Computed values

| formula | case | functional | remark | partial charge of the attacked yttrium from Bader analysis [e] | QTAIM charge of the leaving O atom [e] | QTAIM charge of the molecule's N atom [e] | AIM charge on the hydrogen atom being transferred [e] |
|---|---|---|---|---|---|---|---|
| a-Y2O3 | reaction Y-O + NH3 → Y-NH2 + H-O of one molecule with one Y-O bond, at one 2.21 Å bond picked as typical, with the attacked Y bonded to 6 O, and the leaving O to 4 Y at angles of 94°, 106° and 132° to the bond, with the molecule beside it, before it reacts | r²SCAN+rVV10 | a learned potential made the glass; other bonds change too | 2.19 | -1.43 | -1.47 | 0.49 |